Calculated properties

formula, space group, system, functional, remark, result
In2Ga5Sb7, I-4m2, "Zn substituting for Ga (site 1 of 3), 1 in 10", LDA, doubtful: it includes the strain energy of another functional's geometry, substitutional energy 0.72 eV
discandium carbide (Sc2C), #164, "Ta at the Sc position, 1 of 18 replaced", r²SCAN-L, -, electronic density of states near the Fermi level (within about 0.4 eV) 0.819 states/eV per atom
TiHf2Se6, #162, "nanosheet, 1-layer", r²SCAN+D3(BJ), -, E_vac − E_VBM 5.70 eV
Zr8C4O, #115, "neutral Zr monovacancy (site 1 of 4), 26 atoms/cell", r²SCAN, -, electronic density of states near the Fermi level (within about 0.4 eV) 0.497 states/eV per atom
Rb2LiIrH6, P-3m1, -, HSEsol+SOC, -, calculated band gap 4.30 eV
NbVO4, #60, "Ni at the vanadium position, 1 of 8 replaced", HSE06, -, substitutional energy 3.35 eV
NiMnYGe2 (100) surface, #119, 8.0 Å thick, HSE06, -, electronic density of states near the Fermi level (within about 0.2 eV) 0.320 states/eV per atom; DOS spin polarization near E_F 31.11 %; highest spin magnetic moment among all atomic sites 4.228 μB
AgScTe2 (11-20) surface, #160, 6.3 Å thick, PBEsol, -, E_vac − E_VBM 5.17 eV
hafnium trisulfide (HfS3), #11, -, r²SCAN+D3(BJ), -, directional harmonic mean hole mass ⟨1/m_h*⟩⁻¹ 0.680 m_0; modulus of rigidity (Hill average) 29.22 GPa; E_VRH 72.31 GPa; Hill-averaged Poisson ratio 0.237
Ni, R-3m, "neutral Ni interstitial, 27-atom cell", r²SCAN, doubtful: the result may have an error that comes from the set-up or the analysis, maximum host-atom displacement 1.605 Å
BiAuSr, #216, "neutral Bi-on-Au antisite, 24 atoms/cell", HSE06, -, electronic density of states near the Fermi level (within about 0.4 eV) 0.247 states/eV per atom
gallium (Ga), -, "(010)-oriented slab, around 12 Å in thickness", r²SCAN, -, vacuum work function 4.46 eV
AlPt2CaGe, #129, -, PBEsol, -, electronic density of states near the Fermi level (within about 0.4 eV) 0.516 states/eV per atom
ZnIn8, -, "(100) film, about 10 Å thick ({110} on the underlying cubic axes), with Al for the outermost In", PBEsol, -, electronic density of states near the Fermi level (within about 0.2 eV) 0.506 states/eV per atom
PdRh2La2, #127, -, HISS, -, electronic density of states near the Fermi level (within about 0.2 eV) 0.296 states/eV per atom
TiTaRu6, P4/mmm, "neutral C interstitial, 32-atom cell, from the pure elements", r²SCAN+SOC, -, formation enthalpy -0.86 eV